Computed values

Task: estimate the DFT-r2SCAN result for an O atom (bonded to 1 In and 3 Zn; 3.18 Å from the defect) (the lower in shift of 2 such) at an O vacancy holding one H (charge -1; as H on metal; the missing O was bonded to 3 In and 2 Zn; nearest metals In at 1.8 Å, Zn at 2.1 Å, In at 2.3 Å, In at 2.8 Å and Zn at 2.9 Å) in amorphous In-Zn-O with In:Zn = 1:2 (remark: not checked against measurements; a learned potential made the glass; it may ionize in a larger cell; metals trap two of the electrons, and in HSE06 such forms are almost never as stable as charge +1; without the cell's charged background, about 0.2 eV higher per unit of positive charge; with the core hole its sign may differ).
Answer: initial-state O 1s binding-energy shift (relative to its element's mean in the defect-free film) 0.19 eV and initial-state O 1s binding-energy shift (relative to the same atom without the defect) 0.12 eV

Q: What does r²SCAN molecular dynamics give for the recoil ejection of HfF from the surface of hydroxylated monoclinic HfO2(001), with 7.6 bridging OH per nm², then modified (OH replaced by F: 5.7 per nm²) (outward-normal kick to the whole HfF group incl. shared ligands, 4 Hf-O, 1 Hf-F and 1 F-Hf bonds to the surface, Hf 1.16 Å below the highest atom, 1.06 nm² cell, 0 K, one trajectory, 16.4 eV recoil, departing fragment = kicked atoms plus ligands that stayed on them, minus any that broke away) (remark: may be off, as the trajectory didn't conserve energy well)?
A: The rise of the departing fragment (at 13.3 fs) is 0.52 Å, the rise of the departing fragment (at 28.3 fs) is 1.04 Å, the rise of the departing fragment (at 43.3 fs) is 1.51 Å, the rise of the departing fragment (at 62.8 fs) is 2.03 Å, the rise of the departing fragment (at 85.3 fs) is 2.50 Å and the rise of the departing fragment (at 118.3 fs) is 3.01 Å.